formula; symmetry; theory; remark; formation energy [eV/atom]
Mo2SSe3; P-6m2; LDA; doubtful: it includes the strain energy of another functional's geometry; -0.8